Simulation summary

tetragonal CuFeCrO₄ (P4₁22) | r2SCAN+U | theoretical Eg (direct): 0.30 eV
triclinic AgNi₂F₆ (P1̄) | hybrid DFT (HSE06) | theoretical Eg (direct): 2.04 eV